DFT results

We ran DFT-r2SCAN on a Ga atom (neighbours O at 1.84, 1.85, 1.86 and 1.86 Å; nearest metal In at 3.04 Å; 1.95 Å from the defect) at an O vacancy (charge +2; the missing O was bonded to 2 In, 1 Ga and 1 Zn; nearest metals Zn at 1.9 Å, Ga at 2.0 Å, In at 2.3 Å, In at 3.1 Å and In at 3.6 Å) in amorphous InGaZnO₄ with a low mass density of 5.24 g cm⁻³ (remark: such values missed their lab check; a learned potential made the glass; includes a lasting rearrangement of the glass) and found that its ⁷¹Ga quadrupolar coupling constant C_Q is 6.5 MHz and its EFG asymmetry parameter η is 0.85.